DFT results

| compound | space group | case | measured | method | remark | elastic Debye temperature [K] |
|---|---|---|---|---|---|---|
| TaCoW2 intermetallic | F-43m | - | - | GGA-PBEsol | not the ground state | 324.3 |
| MgGa2O4 (magnesium gallium oxide) | R3m | - | - | MACE-MPA-0 (machine-learned potential) | - | 578.6 |
| TiSiC2 | P63mc | - | - | GGA-PBE | - | 688.3 |
| ordered AlAs0.5Sb0.5 | P3m1 | - | - | GGA-PBE | - | 319.0 |
| Mg4Zn3O7 (magnesium zinc oxide) | R3m | - | - | rigid-ion Morse (force field) | - | 711.2 |
| Al6 As6 Ga1 Sb1 | Imm2 | - | - | PET-OMAD-S+D3(BJ) (machine-learned potential) | - | 336.9 |
| KLaSn2O6 (potassium lanthanum tin oxide) | Pmm2 | - | - | GGA-PBE | - | 493.2 |
| ordered Ga0.8Al0.2As | I-4m2 | - | - | GFN1-xTB (tight binding) | - | 279.0 |
| ordered Sc0.5Ga0.5N | P3m1 | at 5 GPa | - | GGA-PBEsol | - | 495.1 |
| hexagonal GaN | - | - | Debye temperature 600 K (wurtzite) | GGA-PBE | - | 610.8 |
| SnSi5 (tin silicide) | P2/m | - | - | PET-OMAD-S (machine-learned potential) | - | 420.5 |
| Hg1 Mg2 Se1 Te2 | I-4m2 | - | - | GGA-PBEsol | - | 170.3 |
| LiSb | P4/mmm | - | - | GGA-PBEsol | - | 205.0 |
| MgPb3 intermetallic | P-6m2 | - | - | RPBE | - | 95.64 |
| ordered Sn0.125Si0.875C | Pm | - | - | PET-OMAD-S (machine-learned potential) | - | 926.3 |
| SnSi4C5 | I-4m2 | - | - | GGA-PBE | - | 880.2 |
| Cd1 Se1 Sn1 Te1 | R3m | - | - | LDA | - | 205.2 |
| SnHf2O6 (tin hafnium oxide) | C2 | - | - | GGA-PBEsol | - | 148.8 |
| ZrZn2Al | P4/mmm | - | - | GGA-PBEsol | - | 446.9 |
| ordered In0.5Ga0.5P0.5Sb0.5 | Pmm2 | - | - | MACE-MPA-0 (machine-learned potential) | - | 239.0 |
| As2 Ga3 Sb1 | I-4m2 | - | - | r²SCAN | - | 312.0 |
| CsAu3Se2 | P-3m1 | - | - | GGA-PBEsol | - | 94.04 |
| Ga2AlNAs2 | Imm2 | - | - | PET-OMat-S (machine-learned potential) | - | 397.1 |
| C1 Si4 Sn3 | Pm | - | - | MACE-MPA-0 (machine-learned potential) | - | 287.4 |